Calculated properties

r²SCAN with HSE06 band edges predicts that P at an interstitial site (P_i) in monoclinic ordered In0.125Al0.875N [Cm, No. 8] (an ordered alloy, with chemical potentials relative to the elements of -1.29 eV for P) (remark: a lower state may be missing; the guest may have taken a host atom's site; an unsure finite-size correction; not checked against measurements) has an E_form at the VBM (q = +5) of -1.36 eV. r2SCAN gives a Zn atom (neighbours O at 1.98, 1.99 and 2.00 Å; H at 1.71 Å; nearest metal Zn at 3.00 Å; 1.71 Å from the defect) at an O vacancy holding one H (charge -1; as H on metal; the missing O was bonded to 4 Zn; nearest metals Zn at 1.8 Å, Zn at 1.9 Å, Zn at 2.4 Å, Zn at 2.6 Å and Zn at 3.2 Å) in a-In-Zn-O (cation ratio In:Zn = 1:5) (remark: not checked against measurements; a learned potential made the glass; it may ionize in a larger cell; metals trap two of the electrons, and in HSE06 such forms are almost never as stable as charge +1; without the cell's charged background, about 0.2 eV higher per unit of positive charge; with the core hole its sign may differ) an initial-state contribution to the Zn 1s binding energy shift from the average over Zn atoms in the defect-free film of 0.82 eV and an initial-state contribution to the Zn 1s binding energy shift, referenced to the same atom with no defect present of 0.82 eV. r²SCAN+rVV10 predicts that the reaction O-SiH(NMe2)2* → O-SiH(NMeCH2)* + HNMe2 (hydrogen transfer between ligands; following O-H* + SiH(NMe2)3 → O-SiH(NMe2)2* + HNMe2; the grafted Si is bonded to one O of the surface) on OH-terminated α-cristobalite SiO2(101), 4.9 single SiOH/nm² (1.63 nm² cell) (remark: other bonds change too) has a zero-point energy correction to the reaction energy to the separated products of -0.08 eV. HSE06 on r²SCAN geometries gives an O atom (bonded to 1 In and 2 Ga; to 1 In and 3 Ga without the defect; 2.06 Å from the defect) at an O vacancy holding two H (charge 0; as two H on metals; the missing O was bonded to 2 Ga and 1 Zn; nearest metals Ga at 1.9 Å, Zn at 2.1 Å, Ga at 2.5 Å, Ga at 3.1 Å and Zn at 3.4 Å) in amorphous form of InGaZnO4 (remark: such values missed their lab check; a learned potential made the glass; the sign means little, as η is near 1) a NQCC C_Q for ¹⁷O of 3.86 MHz. r²SCAN+rVV10 gives La-doped monoclinic ZrO2 (P21/c) with La on 12.5% of cation sites and charge-compensating vacancies on 3.12% of O sites (clamped to the polar phase's (001) plane at -2% biaxial strain, in its own lowest orientation, one quasi-random Zr28La4O62 cell) (remark: not checked against measurements) a shortest lattice parameter of the pseudocubic cell of 5.037 Å, an intermediate axis length of the pseudocubic unit cell of 5.169 Å and a longest pseudocubic lattice parameter of 5.461 Å. RPBE//PBE0-D3(BJ) predicts that the gas-phase reaction IrH(PF3)4 → Ir(PF3)4 + H (remark: not checked against measurements) has a ΔrH(298 K) of 308.2 kJ/mol. CCSD(T)//ωB97X-D3(BJ) predicts that the gas-phase dissociation nPrCHO → CH2CHO + C2H5 (parent molecule: butanal) (remark: not checked against measurements) has a D_0 of 3.49 eV. r²SCAN+rVV10 predicts that wurtzite-type Al0.67Sc0.33N with lutetium substituted on 16.7% of the cation sites (stress-free, one quasi-random Al24Sc16Lu8N48 cell, uniform polarization reversal through the layered hexagonal structure) (remark: this method missed its lab check; real films switch at far lower fields) has a homogeneous-switching coercive field from the path's steepest slope, forward of 9.1 MV/cm and a backward-switching intrinsic Ec, from the steepest gradient of the energy–polarization path of 9.4 MV/cm. r2SCAN gives N replacing O (N_O) in monoclinic zirconium oxide [P2_1/c, No. 14] (in its lowest form at each charge) (remark: not checked against measurements) a ΔV_rel (q = +2, EF = EV) of 3.3 Å^3 and a relaxation volume (charge state +2, electron reservoir at the CBM) of 3.5 Å^3. binary-encounter-Bethe (BEB) theory on Hartree-Fock orbitals with an ωB97M-V threshold gives gaseous Mg(CF3)Cl (name: chloro(trifluoromethyl)magnesium) (remark: not checked against measurements) a maximum total electron-impact ionization cross section of 9.49 Å² and an electron energy at the ionization cross section maximum of 90 eV. RPBE on rev-vdW-DF2 geometries gives one Cs atom on a substrate-free 1H-NbS2 single layer with an isolated S vacancy in the upper atomic plane of S (remark: the same calculation in r2SCAN+rVV10 missed its lab check; a site away from the opening is lower) a binding energy at the most stable site, relative to the free atom (positive = bound) of 3.05 eV and an energy at the most stable site relative to an adatom on the pristine sheet of 0.26 eV. r²SCAN+rVV10//rev-vdW-DF2 gives the reaction SiH2I2* → SiHI2* + H* on Si-terminated CoSi2(111) precovered with 4.0 (Cp) per nm² (1.49 nm² cell) (remark: not checked against measurements; the layer rearranges into a higher form than its reference, and a lower one may exist) an energy change of the surface reaction, each species adsorbed on its own of 0.18 eV. LAK on r²SCAN geometries gives a Ga atom (bonded to 4 O at 1.82 to 1.92 Å) in amorphous In-Ga-Zn oxide (In:Ga:Zn = 2:1:1) (defect-free, quenched sample 2) (remark: such values missed their lab check; a learned potential made the glass; the sign means little, as η is near 1) a NQCC C_Q for Ga-71 of 19.8 MHz. r²SCAN ΔSCF on r²SCAN+rVV10 geometries gives a C atom (in C3H7Cl2Si; bonded to 3 H and C) of reacted Si(nPr)Cl3 (split into C3H7Cl2Si (on O) and Cl (on Mo)) on Mo(110) surface with a 1/2 ML (2×1) oxygen overlayer in threefold sites (coverage 0.89 per nm²) (remark: its lab check passed, but had no case like this; other products may be lower) a C 1s core-level binding energy (CLBE, Fermi-level reference, aligned to one measured peak) of 284.52 eV. HSE06 predicts that Gd replacing Y (Gd_Y) in rhombohedral yttrium oxyfluoride (with the pure elements as reservoirs) (remark: a hybrid suits this metal reservoir poorly; the guest's 4f shell is frozen; not checked against measurements) has a ΔHf (EF = E_VBM + Eg/2) of 0.27 eV, a defect charge state q (EF at midgap) of 0.00 e, an E_form at the VBM (q = 0) of 0.27 eV, an E_form at the VBM (q = -1) of 6.53 eV and an E_form at the VBM (q = -2) of 12.85 eV. r²SCAN-D4//ωB97X-D3(BJ) predicts that the gas-phase dissociative ionization e⁻ + As(CF3)2 → As(CF3) + CF3⁺ + 2 e⁻ (remark: not checked against measurements) has a reaction threshold energy from thermochemistry at 0 K of 11.49 eV. r2SCAN gives the 10 non-hydroxyl O atoms (those within 4 Å of the defect) at interstitial H (charge -1; as a hydroxyl; nearest metals Ga at 2.5 Å, In at 2.7 Å, Ga at 3.2 Å, In at 3.2 Å and Ga at 3.5 Å) in non-crystalline In–Ga–Zn oxide with [In]:[Ga]:[Zn] = 2:2:1 (remark: not checked against measurements; a learned potential made the glass; it may ionize in a larger cell; metals trap two of the electrons, and in HSE06 such forms are almost never as stable as charge +1; includes a lasting rearrangement of the glass; without the cell's charged background, about 0.2 eV higher per unit of positive charge) an initial-state contribution to the mean oxygen 1s binding-energy shift from the same atoms in the absence of the defect of -0.17 eV. B2GP-PLYP-D3(BJ)//ωB97X-D3(BJ) predicts that the gas-phase dissociative ionization e⁻ + AsO2Br → AsO2⁺ + Br + 2 e⁻ (remark: not checked against measurements) has a reaction threshold energy from thermochemistry at 0 K of 12.81 eV. ωB97M-V/C-PCM//B3LYP-D4 gives the aq. reaction producing SiF4 + SnH4 from HF + SiF3(SnH3) (undissociated molecules at 1 mol/L in pure water, no explicit solvent) (remark: checked against only a few measurements) a G(products) − G(reactants) at 25 °C of -114.9 kJ/mol. LDA predicts that anatase (TiO2)_8 containing 6 substitutional Hf at Ti positions (one quasi-random cell, stress-free) (remark: the same calculation in r2SCAN+rVV10 missed its lab check; these methods wrongly put other TiO2 phases below rutile) has a total energy with respect to the rutile phase of -27.3 meV per formula unit. PBEsol on rescaled r²SCAN geometries (VASP) gives As solute atom at an P lattice site, coherent TB on (111), in cubic indium(III) phosphide [F-43m, No. 216] (a rotation twin, charge 0, relative to its site in the bulk) (remark: not checked against measurements) a site energy ΔE in a hexagonal (h) stacking environment, 1.3 Å from the centre of the planar defect towards the cation-terminated face of 0.000 eV and a relative energy of the site in a cubic-stacked layer 2.1 Å from the fault centre towards the anion-terminated face of 0.001 eV. LAK on r²SCAN geometries predicts that an In atom (bonded to 5 O at 2.03 to 2.49 Å) in non-crystalline In–Ga–Zn oxide with [In]:[Ga]:[Zn] = 3:1:2 (defect-free, quenched sample 3) (remark: such values missed their lab check, which had only other elements; a learned potential made the glass) has a quadrupole coupling constant C_Q of ¹¹⁵In of 208 MHz. harmonic transition-state theory on RPBE//rev-vdW-DF2 gives the reaction Ta(N(CH3)2)2(NH2)* → Ta(N(CH3)2)(NH2)* + N(CH3)2* on N-terminated ε-TaN(10-11) a log10(kf/s⁻¹) at 200 °C of 6.6, a log10(kf/s⁻¹) at 300 °C of 7.6, a log10(kf/s⁻¹) at 400 °C of 8.4 and a log10 kb (s⁻¹ per site, unit coverages) at 300 °C of 5.7. ωB97M-V/SMD//B3LYP-D4 predicts that the first transition state in the aqueous cleavage of the Si-Si bond of Si(OH)3-SiH3 (a cluster model of silicon) by H2F3⁻ (3 further explicit waters, etchant at 1 mol/L, associative path; at this point: Si-F forms) has a Si(central)–Si(leaving) Wiberg index of 0.90, a charge of the central Si in Knizia's intrinsic atomic orbital scheme of 1.54 e, a q_IAO(leaving Si) of 0.30 e and a Si-F Wiberg bond order (forming bond) of 0.08.